Simulation summary

Within RPBE on rescaled r2SCAN geometries, the N_i–S_Cu defect pair in copper (Cu) (Fm-3m) (supercell with 108 lattice sites) (remark: not checked against measurements) is found to have an Eb of the most stable configuration found (Eb > 0 for attraction) of 0.162 eV.